| formula | symmetry | system | theory | remark | surface energy [J/m2] |
|---|---|---|---|---|---|
| (30$\bar{3}$1) Cu$_2$Co$_3$Ce surface | P6/mmm | - | RPBE | - | 1.40 |
| (210) ScCuRa$_2$O$_4$ surface | P4/mmm | - | r2SCAN meta-GGA | - | 0.95 |
| zirconium germanate (ZrGeO$_4$) | P$\bar{4}$2$_1$m | (201) facet | r2SCAN meta-GGA | - | 0.94 |
| (110) L21 SnMnNi$_2$ surface | - | - | r2SCAN meta-GGA | - | 1.34 |
| (332) Tb$_3$Se$_4$ surface | I$\bar{4}$3d | - | r2SCAN+rVV10 | - | 0.77 |
| Sc6Ni16Ge7 | Fm-3m | (111) surface | r2SCAN meta-GGA | - | 1.81 |
| nickel selenate (NiSeO$_4$) | Cmcm | (111) facet | r2SCAN+U | - | 0.67 |
| (201) PtNd$_2$O$_4$ surface | Cmce | - | r2SCAN meta-GGA | - | 1.38 |
| (100) layered perovskite Ti$_2$Ca$_3$O$_7$ surface | - | - | r2SCAN meta-GGA | - | 0.92 |
| (114) GaPt$_7$Ca$_2$P$_3$ surface | I$\bar{4}$m2 | - | r2SCAN meta-GGA | - | 1.22 |
| (100) Zn$_5$Rh$_8$B$_4$ surface | Cmmm | - | r2SCAN meta-GGA | - | 1.86 |
| niobium arsenide (NbAs) | P$\bar{6}$m2 | (11$\bar{2}$2) facet | r2SCAN meta-GGA | - | 2.04 |
| Ce2Ni21B6 | Fm-3m | (100) surface, no spin | r2SCAN meta-GGA | - | 2.20 |
| (01$\bar{2}$) NbBrCl$_4$ surface | P$\bar{1}$ | - | r2SCAN+rVV10 | - | 0.13 |
| BaC2O2N4·3H2O | Pnma | (011) surface | r2SCAN+rVV10 | perhaps lowered by a distortion | 0.28 |
| (011) In$_{32}$AuHg$_7$Se$_{24}$ surface | P1 | - | r2SCAN+rVV10 | perhaps lowered by a distortion | 0.48 |
| strontium trisulfide (SrS$_3$) | P$\bar{4}$2$_1$m | (100) facet | r2SCAN meta-GGA | - | 0.42 |
| (20$\bar{3}$) Lu$_7$Y$_8$RuO$_{32}$ surface | Cm | - | r2SCAN meta-GGA | - | 1.04 |
| half-Heusler TiPdSn | F-43m | (100) surface | r2SCAN+rVV10 | - | 1.93 |
| (100) SnAg$_2$TeSe$_2$ surface | Cmc2$_1$ | - | r2SCAN+rVV10 | - | 0.28 |
| Ta2Ge | I4/mcm | (211) surface | r2SCAN meta-GGA | - | 2.18 |
| (110) Tl$_3$NaSe$_4$ surface | P4/mcc | - | r2SCAN+rVV10 | - | 0.31 |
| (11$\bar{1}$) Pb$_3$Na$_2$S$_4$ surface | C2/m | - | r2SCAN+rVV10 | - | 0.34 |
| Ti2ZnN | Cmcm | (001) surface | r2SCAN+rVV10 | - | 2.05 |